First-principles data

When V_O near the interface of m-HfO₂ (001) over amorphous SiO₂ (5.9 Å into the monoclinic HfO2 from interface 2, at a site bonded to 3 Hf) is calculated with TASK (remark: one site in one model; shallow levels aren't counted), the lowest-energy charge state with the Fermi level at the valence-band maximum of monoclinic HfO₂ is 2 e and the stable charge state for a Fermi level at the conduction band bottom of monoclinic HfO₂ is -2 e.